Calculated properties

amorphous In-Ga-Zn oxide (In:Ga:Zn = 1:3:2), Ga atom (bonded to 4 O at 1.82 to 1.86 Å) (the 3rd highest in coupling of 3 such), defect-free, quenched sample 7
functional: LAK on r2SCAN geometries
remark: such values missed their lab check; a learned potential made the glass; the sign means little, as η is near 1
⁷¹Ga quadrupolar coupling constant C_Q: -14.2 MHz